zinc-blende GaP, Cr on the Ga site, charge -2, spin 5/2, about Td symmetry, nucleus: P with 4 Ga at 2.35 to 2.36 Å, 9.74 Å from the atom with the most spin, mean of 12 alike / PBEsol on HSE06 geometries (remark: the isotropic part lacks core polarization; in a test radical the isotropic part was over 25% off the all-electron value) / A_iso(³¹P): 2.55 MHz / anisotropic part of the ³¹P hyperfine tensor, (A∥ − a_iso)/2: 0.11 MHz
zinc-blende InP (space group F-43m), Ge on the P site, charge 0, spin 1/2, about C1 symmetry, nucleus: P with 4 In at 2.56 to 2.59 Å, 4.11 Å from the atom with the most spin / DD-PBE0 on HSE06 geometries (remark: sensitive to the k-mesh; the isotropic part lacks core polarization) / A_iso(³¹P): 32.7 MHz / anisotropic part of the ³¹P hyperfine tensor, (A∥ − a_iso)/2: 25.3 MHz